Crystal	Case	Method	Remark	Result
Si-terminated (112) slab of tetragonal MoSi<sub>2</sub> with Ge substituted at one Si site 2.5 Å below the surface	-	r2SCAN+rVV10 on rescaled rev-vdW-DF2 geometries	the same calculation in rev-vdW-DF2 missed its lab check on pure metals	formation energy of substitutional Ge on the Si site (referenced to the elemental solids) 0.75 eV; segregation energy E<sub>seg</sub> with respect to the same type of site at a depth of 4.4 Å (negative if this site is favoured) 0.15 eV
C in place of one Ti atom in the top plane of the Si/Ti-terminated C54-TiSi2(131) surface	axes a < b < c, C relaxes off the site	r2SCAN+rVV10 on rescaled rev-vdW-DF2 geometries	the same calculation in rev-vdW-DF2 missed its lab check on pure metals; metastable, as the impurity lies lower away from the site	ΔE<sub>sub</sub> for C replacing Ti, with μ(C) = E(CH<sub>4</sub>, gas) − 2 E(H<sub>2</sub>, gas) and μ(Ti) = E(solid Ti) per atom 4.42 eV; segregation energy E<sub>seg</sub> with respect to the same type of site at a depth of 4.6 Å (negative if this site is favoured) -2.23 eV
Ga substituting for one Cu atom at a depth of 1.8 Å in Cu(100)	-	RPBE on rescaled rev-vdW-DF2 geometries	the same calculation in rev-vdW-DF2 missed its lab check on pure metals	formation energy of substitutional Ga at the Cu site relative to GaH<sub>3</sub>(g) − 3/2 H<sub>2</sub>(g) and Cu(s) -1.43 eV; segregation energy E<sub>seg</sub> with respect to the same type of site at a depth of 5.4 Å (negative if this site is favoured) 0.09 eV
S substituting for one Si atom in the top layer of the Co/Si-terminated CoSi(100) surface	S relaxes off the site	r2SCAN+rVV10 on rescaled rev-vdW-DF2 geometries	the same calculation in rev-vdW-DF2 missed its lab check on pure metals; the slab may have a lower magnetic state; the clean slab may be magnetic	substitutional formation energy E<sub>f</sub> (μ_S from gaseous H<sub>2</sub>S minus H<sub>2</sub>, μ_Si from bulk solid Si) -0.08 eV
niobium replacing one host atom in the outermost plane of the iridium (111) surface	-	rev-vdW-DF2	this method missed its lab check on pure metals	formation energy of substitutional Nb on the Ir site (referenced to the elemental solids) -1.90 eV; segregation energy E<sub>seg</sub> with respect to the same type of site at a depth of 4.4 Å (negative if this site is favoured) 0.18 eV
Zr substituting for one Si atom in the outermost atomic layer of Si-terminated CoSi<sub>2</sub>(111)	-	r2SCAN+rVV10 on rescaled rev-vdW-DF2 geometries	the same calculation in rev-vdW-DF2 missed its lab check on pure metals; the thin clean slab is slightly more stable with its upper planes slid	formation energy of substitutional Zr on the Si site (referenced to the elemental solids) -0.06 eV; segregation energy E<sub>seg</sub> with respect to the same type of site at a depth of 6.1 Å (negative if this site is favoured) -0.81 eV
W substituting for one Mo atom at a depth of 4.6 Å in Mo(100)	-	RPBE on rescaled rev-vdW-DF2 geometries	the same calculation in rev-vdW-DF2 missed its lab check on pure metals	formation energy of substitutional W on the Mo site (referenced to the elemental solids) 0.02 eV
Zn_Pt in PtSi(011) (Si-terminated, site depth 1.0 Å)	axes b < a < c, Zn relaxes off the site	RPBE on rescaled rev-vdW-DF2 geometries	the same calculation in rev-vdW-DF2 missed its lab check on pure metals	formation energy of substitutional Zn on the Pt site (referenced to the elemental solids) 1.49 eV; segregation energy E<sub>seg</sub> with respect to the same type of site at a depth of 4.0 Å (negative if this site is favoured) -0.60 eV
single W_Rh defect on a site 2.2 Å under the stepped (211) surface of Rh	-	BEEF-vdW on rescaled rev-vdW-DF2 geometries	the same calculation in rev-vdW-DF2 missed its lab check on pure metals	formation energy of substitutional W on the Rh site (referenced to the elemental solids) -1.21 eV; segregation energy E<sub>seg</sub> with respect to the same type of site at a depth of 4.5 Å (negative if this site is favoured) -0.36 eV
substitutional Cu atom in the topmost atomic layer of the stepped Ru(10-15) surface	-	r2SCAN+rVV10 on rescaled rev-vdW-DF2 geometries	the same calculation in rev-vdW-DF2 missed its lab check on pure metals	formation energy of substitutional Cu on the Ru site (referenced to the elemental solids) -0.29 eV; segregation energy E<sub>seg</sub> with respect to the same type of site at a depth of 3.9 Å (negative if this site is favoured) -1.12 eV
one H atom filling a single Si vacancy 0.3 Å beneath the Ni/Si-terminated (111) facet of NiSi	axes b < a < c, H sits at the side of the vacancy, whose formation is included	BEEF-vdW on rescaled rev-vdW-DF2 geometries	the same calculation in rev-vdW-DF2 missed its lab check on pure metals	substitution energy (H taken from gaseous ½ H2, Si returned to solid Si) 0.92 eV; segregation energy E<sub>seg</sub> with respect to the same type of site at a depth of 4.9 Å (negative if this site is favoured) -0.75 eV
Cu in place of one Ru atom 1.3 Å below the Al-terminated RuAl(100) surface	-	RPBE on rescaled rev-vdW-DF2 geometries	the same calculation in rev-vdW-DF2 missed its lab check on pure metals	formation energy of substitutional Cu on the Ru site (referenced to the elemental solids) 0.77 eV; segregation energy E<sub>seg</sub> with respect to the same type of site at a depth of 4.3 Å (negative if this site is favoured) 0.57 eV